IrPt$_3$Si$_2$ (P$\bar{6}$2m) was studied in DFT (r2SCAN), where its formation enthalpy equals -0.57 eV per atom.